[Ziman's formula (on r2SCAN's electron-phonon coupling, with PBEsol's spin-orbit correction)] orthorhombic LuScSbTe (space group Pmma, #51), spin-orbit: if heavy: r2SCAN phonon-limited temperature coefficient of resistivity α at 300 K with any correction for spin-orbit coupling = 0.360 % per K
[Ziman's formula (on r2SCAN's electron-phonon coupling, with PBEsol's spin-orbit correction)] cubic Hf4C3N (space group Pm-3m, #221), spin-orbit: if heavy: r2SCAN phonon-limited temperature coefficient of resistivity α at 300 K with any correction for spin-orbit coupling = 0.479 % per K
[Ziman's formula (on r2SCAN's electron-phonon coupling, with PBEsol's spin-orbit correction)] orthorhombic TaW3 (space group Immm, #71): r2SCAN phonon-limited temperature coefficient of resistivity α at 300 K with any correction for spin-orbit coupling = 0.368 % per K
[Ziman's formula (on r2SCAN's electron-phonon coupling, with PBEsol's spin-orbit correction)] YTh2As2Se (space group Immm), spin-orbit: if heavy: r2SCAN phonon-limited temperature coefficient of resistivity α at 300 K with any correction for spin-orbit coupling = 0.349 % per K
[Ziman's formula (on r2SCAN's electron-phonon coupling, with PBEsol's spin-orbit correction)] hexagonal Zr4Mo3Re3Tc2 (space group P-6m2, #187), spin-orbit: if heavy: r2SCAN phonon-limited temperature coefficient of resistivity α at 300 K with any correction for spin-orbit coupling = 0.361 % per K
[Ziman's formula (on r2SCAN's electron-phonon coupling, with PBEsol's spin-orbit correction)] MgPt (space group P4/mmm), spin-orbit: if heavy: r2SCAN phonon-limited temperature coefficient of resistivity α at 300 K with any correction for spin-orbit coupling = 0.356 % per K
[Ziman's formula (on r2SCAN's electron-phonon coupling, with PBEsol's spin-orbit correction)] rhombohedral Ra2N (space group R-3m, #166), spin-orbit: if heavy: r2SCAN phonon-limited temperature coefficient of resistivity α at 300 K with any correction for spin-orbit coupling = 0.365 % per K
[Ziman's formula (on r2SCAN's electron-phonon coupling, with PBEsol's spin-orbit correction)] tetragonal RaBa4Nb2O9 (space group I4mm, #107), spin-orbit: if heavy: r2SCAN phonon-limited temperature coefficient of resistivity α at 300 K with any correction for spin-orbit coupling = 0.450 % per K
[Ziman's formula (on r2SCAN's electron-phonon coupling, with PBEsol's spin-orbit correction)] Hf3C2N (space group I4/mmm), spin-orbit: if heavy: r2SCAN phonon-limited temperature coefficient of resistivity α at 300 K with any correction for spin-orbit coupling = 0.467 % per K
[Ziman's formula (on r2SCAN's electron-phonon coupling, with PBEsol's spin-orbit correction)] orthorhombic Ac2MgCd3Al4 (space group C222, #21), spin-orbit: if heavy: r2SCAN phonon-limited temperature coefficient of resistivity α at 300 K with any correction for spin-orbit coupling = 0.364 % per K
[Ziman's formula (on r2SCAN's electron-phonon coupling, with PBEsol's spin-orbit correction)] cubic Y3Te4 (space group Pm-3m, #221), spin-orbit: if heavy: r2SCAN phonon-limited temperature coefficient of resistivity α at 300 K with any correction for spin-orbit coupling = 0.354 % per K
[Ziman's formula (on r2SCAN's electron-phonon coupling, with PBEsol's spin-orbit correction)] hexagonal CsHf3Bi4As (space group P6/mmm, #191), spin-orbit: if heavy: r2SCAN phonon-limited temperature coefficient of resistivity α at 300 K with any correction for spin-orbit coupling = 0.343 % per K
[Ziman's formula (on r2SCAN's electron-phonon coupling, with PBEsol's spin-orbit correction)] hexagonal HfZrN2 (space group P63/mmc, #194), spin-orbit: if heavy: r2SCAN phonon-limited temperature coefficient of resistivity α at 300 K with any correction for spin-orbit coupling = 0.457 % per K
[Ziman's formula (on r2SCAN's electron-phonon coupling, with PBEsol's spin-orbit correction)] Y5Bi4S (space group R-3m), spin-orbit: if heavy: r2SCAN phonon-limited temperature coefficient of resistivity α at 300 K with any correction for spin-orbit coupling = 0.351 % per K
[Ziman's formula (on r2SCAN's electron-phonon coupling, with PBEsol's spin-orbit correction)] orthorhombic BaTi2Ge2Te3 (space group Cmcm, #63), spin-orbit: if heavy: r2SCAN phonon-limited temperature coefficient of resistivity α at 300 K with any correction for spin-orbit coupling = 0.378 % per K
[Ziman's formula (on r2SCAN's electron-phonon coupling, with PBEsol's spin-orbit correction)] cubic Ir2P (space group Fm-3m, #225), spin-orbit: if heavy: r2SCAN phonon-limited temperature coefficient of resistivity α at 300 K with any correction for spin-orbit coupling = 0.374 % per K
[Ziman's formula (on r2SCAN's electron-phonon coupling, with PBEsol's spin-orbit correction)] tetragonal AcCd2Ga2 (space group I4/mmm, #139), spin-orbit: if heavy: r2SCAN phonon-limited temperature coefficient of resistivity α at 300 K with any correction for spin-orbit coupling = 0.349 % per K
[Ziman's formula (on r2SCAN's electron-phonon coupling, with PBEsol's spin-orbit correction)] TaMo2 (space group P4/mmm): r2SCAN phonon-limited temperature coefficient of resistivity α at 300 K with any correction for spin-orbit coupling = 0.378 % per K
[Ziman's formula (on r2SCAN's electron-phonon coupling, with PBEsol's spin-orbit correction)] tetragonal ThB4 (space group P4/mbm, #127), spin-orbit: if heavy: r2SCAN phonon-limited temperature coefficient of resistivity α at 300 K with any correction for spin-orbit coupling = 0.538 % per K
[Ziman's formula (on r2SCAN's electron-phonon coupling, with PBEsol's spin-orbit correction)] hexagonal HfTi2B6 (space group P6/mmm, #191), spin-orbit: if heavy: r2SCAN phonon-limited temperature coefficient of resistivity α at 300 K with any correction for spin-orbit coupling = 0.539 % per K
[Ziman's formula (on r2SCAN's electron-phonon coupling, with PBEsol's spin-orbit correction)] orthorhombic Y3BiTe2 (space group Immm, #71), spin-orbit: if heavy: r2SCAN phonon-limited temperature coefficient of resistivity α at 300 K with any correction for spin-orbit coupling = 0.345 % per K
[Ziman's formula (on r2SCAN's electron-phonon coupling, with PBEsol's spin-orbit correction)] orthorhombic Ca2Au5Zn5 (space group Pmmm, #47): r2SCAN phonon-limited temperature coefficient of resistivity α at 300 K with any correction for spin-orbit coupling = 0.343 % per K
[Ziman's formula (on r2SCAN's electron-phonon coupling, with PBEsol's spin-orbit correction)] monoclinic PbSc3Te6 (space group C2/m, #12), spin-orbit: if heavy: r2SCAN phonon-limited temperature coefficient of resistivity α at 300 K with any correction for spin-orbit coupling = 0.352 % per K
[Ziman's formula (on r2SCAN's electron-phonon coupling, with PBEsol's spin-orbit correction)] LuPd2Ag2 (space group Cmmm), spin-orbit: if heavy: r2SCAN phonon-limited temperature coefficient of resistivity α at 300 K with any correction for spin-orbit coupling = 0.349 % per K